Computed values

With rev-vdW-DF2, we obtain for a 5-layer stack of WSe2 in AbA BaB AbA BaB AbA stacking (sites lettered from the bottom, anions in capitals) (remark: not checked against measurements) a difference in mean electrostatic potential at the atomic sites (layer 2 minus layer 1, counted from the bottom) of 9.7 mV, a difference in mean electrostatic potential at the atomic sites (layer 3 minus layer 2, counted from the bottom) of 0.0 mV, a difference in mean electrostatic potential at the atomic sites (layer 4 minus layer 3, counted from the bottom) of 0.0 mV and a difference in mean electrostatic potential at the atomic sites (layer 5 minus layer 4, counted from the bottom) of -9.7 mV.